Computed values

Task: estimate the HSE result for W_Ti in rutile TiO₂ [P4₂/mnm, no. 136] (remark: spin-orbit coupling matters here, and is left out; less sure for a partly filled d or f shell; a charge may not be stable; the host's gap is unsure).
Answer: double donor level (+1/+2) above E_v 2.99 eV, double donor level (+1/+2) below E_c 0.41 eV, donor level (0/+1) above E_v 3.23 eV and donor level (0/+1) below E_c 0.18 eV

Q: What does rev-vdW-DF2 give for SiH₃OC(CH₃)(CHC(CH₃)(O))/Cu(111) (remark: this method missed its lab check; a lower, chelated state may have been missed; some starts fell apart, so it may be short-lived)?
A: The ΔE_ads (negative for stable adsorption) is -0.69 eV and the formation energy with CH₄(g), H₂O(g), SiH₄(g) and H₂(g) as reference species is 4.45 eV.

Q: What does DFT-LDA give for polar orthorhombic (Pca21) ZrO2 with Ge on 6.25% of the cation sites ((001) film at +1% biaxial strain, one quasi-random Zr30Ge2O64 cell) (remark: not checked against measurements)?
A: The cell parameter a is 5.280 Å, the b-axis lattice constant is 5.048 Å and the c-axis length is 4.987 Å.

Q: What does harmonic transition-state theory on RPBE//rev-vdW-DF2 give for the elementary step cyclo[CH(CH₃)CH₂CH₂CH₂CH₂]* → cyclo[C(CH₃)CH₂CH₂CH₂CH₂]* + H* on the Rh(211) surface?
A: The 300 °C reverse rate constant per site at unit coverages, log10(k/s⁻¹) is 6.5 and the log10 γ at 300 °C, γ = reaction probability per gas-surface collision is -12.2.

Task: estimate the GGA-PBEsol result for Wᵢ in diamond (C) (at the energy minimum of the migration path) (remark: a rival form or path lies close; the same calculation in r2SCAN missed its lab check).
Answer: algebraically smallest eigenvalue of P_ij, the elastic dipole tensor, in the 0 charge state (positive if the crystal expands) 41.4 eV, median of the three elastic dipole tensor eigenvalues for the defect with charge 0 (positive when the crystal tends to expand) 56.2 eV and largest principal value of the elastic dipole tensor in charge state 0 (positive for lattice expansion) 100.0 eV

Q: What does B2GP-PLYP-D3(BJ)//ωB97X-D3(BJ) give for the gas-phase DEA reaction WF₅Cl + e⁻ → WF₅⁻ + Cl (remark: not checked against measurements)?
A: The thermochemical onset at 0 K is 1.05 eV.

Q: What does GGA-PBEsol give for polar orthorhombic (Pca21) HfO2 with Be on 6.25% of the cation sites and compensating vacancies on 3.12% of the O sites (stress-free, one quasi-random Hf30Be2O62 cell, uniform polarization reversal through the tetragonal structure) (remark: the same calculation in r2SCAN+rVV10 missed its lab check; the tetragonal structure is distorted; real films switch at far lower fields)?
A: The forward-switching intrinsic E_c, from the steepest gradient of the energy–polarization path is 35.2 MV/cm and the homogeneous-switching coercive field from the path's steepest slope, backward is 14.1 MV/cm.

Q: What does r²SCAN+rVV10 give for the reaction MoCl5 → MoCl4* + Cl* at a full inhibitor layer of bis(dimethylamino)dimethylsilane (bound by SiMe2(NMe2)2 + 2 H* → SiC4H13N* + C2H7N; 2.0 per nm²), less one molecule per cell, on W native oxide, modeled as a-WO₃ with 4.1 OH/nm² (supercell area of 1.46 nm²) (remark: an unconfirmed saddle; one patch of a glass that a learned potential made)?
A: The TS bond length of the reacting Mo–O pair is 1.99 Å, the TS bond length of the reacting Cl–W pair is 3.04 Å, the TS bond length of the reacting Mo–Cl pair is 2.43 Å and the TS bond length of the reacting O–W pair is 1.84 Å.

Q: What does r²SCAN give for C_O in baddeleyite-type HfO₂ (on O bonded to 3 Hf at 2.08 Å on average, magnetization 1 μB per cell at charge +5 and 0 μB per cell at charge +4) (remark: it has rearranged away from the named sites; one charge is never the lowest (negative U); this method missed its lab check)?
A: The transition level (+4/+5) above E_v is 0.57 eV and the transition level (+4/+5) below E_c is 4.02 eV.

Task: estimate the RPBE + transition-state theory with r²SCAN vibrations result for AlCu₃ [Pmmn, no. 59] (0.2 at.% Cu excess, a < b) (remark: the same calculation in r2SCAN missed its lab check on diffusion in compounds; leaves out a mechanism that could be faster; a lower path may exist).
Answer: E_a of the formula-unit net-transport diffusivity (not tracer) at 300 °C, ∥ c 2.18 eV, log10[D_f.u. (cm² s⁻¹)] for net mass transport, not tracer diffusion, at 100 °C, ∥ c -27.7, log10[D_f.u. (cm² s⁻¹)] for net mass transport, not tracer diffusion, at 300 °C, ∥ c -18.1 and log10[D_f.u. (cm² s⁻¹)] for net mass transport, not tracer diffusion, at 400 °C, ∥ c -15.4

Task: estimate the harmonic transition-state theory on RPBE//rev-vdW-DF2 result for breakdown of CHCHCCCHCHCC already adsorbed on Al/Ir-terminated IrAl(110) into CCCHCHCC* and C₂H₂*.
Answer: log10 of the forward rate constant in s⁻¹ at 200 °C -1.7, log10 of the forward rate constant in s⁻¹ at 300 °C 0.9, log10 of the forward rate constant in s⁻¹ at 400 °C 2.7 and 300 °C reverse rate constant per site at unit coverages, log10(k/s⁻¹) 1.0

Q: What does transition-state theory on HSE06-D3(BJ)//r²SCAN+rVV10 give for the reaction MoF6 → MoF5* + F* at a full inhibitor layer of ethanol (bound by EtOH + OH* → C2H5O* + H2O; 5.4 per nm²) on amorphous Al₂O₃ with 7.2 OH/nm² (supercell area 1.11 nm², p_gas = 10 Pa) (remark: not checked against measurements; one patch of a glass that a learned potential made; the product can fall back, so it assumes a further step that takes 1 s; the slab has a lower form; with estimated vibrations)?
A: The base-10 logarithm of the per-site net rate in s⁻¹ at 250 °C, assuming no competing reactions is -17.3, the base-10 logarithm of the per-site net rate in s⁻¹ at 400 °C, assuming no competing reactions is -16.3 and the base-10 logarithm of the per-site net rate in s⁻¹ at 550 °C, assuming no competing reactions is -15.6.

Task: estimate the r²SCAN+rVV10 result for antipolar orthorhombic (Pbca) ZrO₂ doped with 12.5 cat.% Ti (fully relaxed Zr₂₈Ti₄O₆₄ supercell, one special quasi-random structure) (remark: not checked against measurements).
Answer: relative energy (polar Pca2_1 phase = 0) -7.2 meV per formula unit

Task: estimate the transition-state theory on r²SCAN+rVV10 result for HfCl4 adsorbed on Si-H/NH-terminated β-Si₃N₄(0001) (6.0 and 6.0 nm⁻², respectively) (supercell area 1.50 nm², p_gas = 10 Pa) (remark: not checked against measurements).
Answer: log10 of the equilibrium fractional coverage of the molecular (non-dissociated) precursor state at 250 °C, ignoring its reactions -6.8

Q: What does B3LYP-D4/C-PCM give for the fifth transition state in the aqueous cleavage of the Si-N bond of SiF3-NHSiH3 (a cluster model of silicon nitride) by water (helped by NH3) (3 further explicit waters, etchant at 1 mol/L, associative path; at this point: Si-N breaks)?
A: The distance between the central Si and the leaving N is 2.345 Å and the magnitude of the imaginary wavenumber is 153 cm⁻¹.

Task: estimate the ωB97M-V/SMD//B3LYP-D4 result for the breaking of the germanium-hydrogen bond in Ge(SiH₃)₃-H (a molecular model of SiGe) by the F⁻ ion in water (direct mechanism with no adduct intermediate, 3 additional explicit waters, etchant concentration 1 mol/L) (remark: this method missed its lab check).
Answer: Gibbs free energy of the reactant complex relative to the separated reactants at 25 °C 37.1 kJ/mol, Gibbs energy of the first transition state relative to the separated reactants (Ge-F forms, Ge-O forms and Ge-H breaks, 25 °C) 181.2 kJ/mol, Gibbs energy with respect to the infinitely separated reactants of the intermediate with the bond cleaved and a new group attached to the centre at 25 °C 180.1 kJ/mol, relative Gibbs energy of TS2 (hydrogen transfer, 25 °C, separated reactants as zero) 182.0 kJ/mol and relative Gibbs energy of the post-reaction complex (25 °C, separated reactants as zero) 58.2 kJ/mol

Q: What does RPBE + Boltzmann transport with electron-phonon scattering give for rock-salt ZrP (remark: the same calculation in r2SCAN missed its lab check)?
A: The resistivity due to electron-phonon scattering at 295 K is 29.3 micro-ohm cm and the electron mean free path at 295 K, ρλ/ρ_ph is 3.30 nm.

Task: estimate the r²SCAN result for an O vacancy in the interfacial region of orthorhombic Hf₀.₅Zr₀.₅O₂(100) on amorphous SiO₂ (5.7 Å into the orthorhombic Hf0.5Zr0.5O2 from interface 2, at a site bonded to 2 Hf + 1 Zr, Fermi level at the VBM of orthorhombic Hf0.5Zr0.5O2, against O2 molecules) (remark: one site in one model; the defect moves or rebonds away from this site; not checked against measurements).
Answer: ΔH_f (q = +2) -0.98 eV

Task: estimate the optB88-vdW//rev-vdW-DF2 result for the NiSi(111) surface step SiCH₂CHCH₂(a) → CH₂CHCH₂(a) + Si(a) (Ni/Si-terminated face) (remark: not checked against measurements; a pose that displaces a surface atom is lower).
Answer: ΔE of reaction with adsorbates at infinite separation -0.88 eV

Task: estimate the r²SCAN+rVV10 result for a surface W atom (bonded to 10 W, and to 2 C of the adsorbate; 0.1 Å above the adsorbate-free surface's top heavy atom) beside intact adsorbed 1,3-dimethylimidazol-2-ylidene on bare W(110) (coverage 0.88 per nm²).
Answer: shortest W-W bond distance 2.73 Å, length of the longest tungsten–tungsten bond 3.21 Å and W–C bond length to the adsorbate 2.36 Å

Q: What does HISS give for V_O + H near the interface of a-HfO₂ on a-InGa₃Zn₂O₈ (0.7 Å deep in a-InGa₃Zn₂O₈, measured from interface 2) (remark: one site in one model; not checked against measurements)?
A: The E_b(H) at constant q = +1 (vs. free H atom, E_b > 0 means bound) is 3.38 eV.

Task: estimate the r²SCAN+rVV10 result for B₂H₆/H/Si₀.₅Ge₀.₅(100)-(2×1) with 1 ML H, i.e. one H per surface dimer atom (molecular adsorbate, areal density 0.82 nm⁻²) (remark: one random arrangement of the alloy).
Answer: sum of the net atomic Bader charges over the adsorbate -0.02 e and adsorption-induced vacuum level shift 0.01 eV

Q: What does ωB97M-V//PBE0-D3(BJ) in PySCF give for the gas-phase reaction Rh(allyl)(C2H4)2 + H2 → RhH(C2H4)2 + propene (remark: not checked against measurements)?
A: The ΔH(298 K) of reaction is 63.0 kJ/mol.

Task: estimate the a collision-limit estimate on r²SCAN-D4//PBE0-D3(BJ) result for the gas-phase reaction Ru(CO)4(SMe2) → Ru(CO)3(SMe2) + CO (remark: not checked against measurements).
Answer: upper bound on log10(k∞/s⁻¹) at 200 °C 3.3, upper bound on log10(k∞/s⁻¹) at 300 °C 5.8 and upper bound on log10(k∞/s⁻¹) at 400 °C 7.6